Calculated properties

Q: What does HSE06 give for the Sn-O pair (Sn_Si–O_i) in alpha-quartz silicon dioxide (charge +2, spin 1, about C1 symmetry, nucleus: O with 1 O at 1.22 Å, part of the defect and with the most spin)?
A: The principal ¹⁷O hyperfine value (smallest in size) is 73.2 MHz, the principal ¹⁷O hyperfine value (middle in size) is -87.6 MHz, the principal ¹⁷O hyperfine value (largest in size) is -104 MHz and the core-polarization part of the isotropic ¹⁷O hyperfine coupling is 91.6 MHz.

Q: What does r2SCAN+rVV10 give for polar orthorhombic (Pca21) ZrO2 with Lu on 12.5% of the cation sites and compensating vacancies on 3.12% of the O sites (stress-free, one quasi-random Zr28Lu4O62 cell, single domain, axis 1 the long one and 3 along the polarization as counted from fluorite) (remark: not checked against measurements)?
A: The piezoelectric constant e31 is 0.28 C/m², the piezoelectric constant e32 is -1.41 C/m², the piezoelectric constant e15 is 0.00 C/m² and the piezoelectric constant e24 is 1.04 C/m².